{"formula": "GeN", "sg": "P3m1, trigonal", "xc": "r2SCAN", "cell volume per atom [Å³/atom]": 15}